Compound & Functional & Remark & Energy of the quartet relative to the doublet [kJ/mol] \\
\hline
gaseous CoCl2(CO)3 & ωB97M-V//ωB97X-D3(BJ) & - & 11.1 \\
gaseous Rh(CH3CH(CH3)O)F5 & ωB97M-V//ωB97X-D3(BJ) & spin-contaminated; a ground state's spin is unsure; a species has a lower, rearranged form & 2.2 \\